First-principles data

formula & case & theory & remark & result \\
\hline
a-InGaZnO$_{4}$ model prepared by cooling at 270 K/ps & In atom (bonded to 6 O; 3.58 Å from the defect) at an O vacancy (charge +2; the missing O was bonded to 1 In, 1 Ga and 1 Zn; nearest metals Zn at 1.7 Å, In at 2.1 Å, Ga at 2.9 Å, Zn at 3.2 Å and Zn at 3.5 Å) & r2SCAN meta-GGA & such values missed their lab check, which had only other elements; a learned potential made the glass; includes a lasting rearrangement of the glass & QCC C_Q for In-115 176 MHz; electric-field-gradient (EFG) asymmetry η 0.40 \\
amorphous In-Ga-Zn oxide (In:Ga:Zn = 5:1:6) & In atom (bonded to 5 O at 2.10 to 2.25 Å), defect-free, quenched sample 2 & HSE06 on r2SCAN geometries & such values missed their lab check, which had only other elements; a learned potential made the glass; the sign means little, as η is near 1 & QCC C_Q for In-115 -231 MHz \\